| Formula | Space group | System | Functional | Result |
|---|---|---|---|---|
| LaCo₂B₂(1 0 0) | I4/mmm, tetragonal | 3.6 Å slab | vdW-DF2 | density of states within about 0.2 eV of the Fermi level 0.501 states/eV per atom |
| MnFePdSi | - | slab model of the (110) surface, approx. thickness 8 Å, Co instead of the outermost Fe | r²SCAN | density of states within about 0.2 eV of the Fermi level 0.409 states/eV per atom; spin polarisation near the Fermi level 13.22 %; largest spin moment on one atom 3.954 μB |
| TiPdSi₂(1 0 0) | Pmn2₁, orthorhombic | 7.8 Å slab | vdW-DF | density of states within about 0.2 eV of the Fermi level 0.555 states/eV per atom |
| body-centered tetragonal In(0 0 1) | - | 15.7 Å slab | PBEsol | density of states within about 0.2 eV of the Fermi level 0.472 states/eV per atom |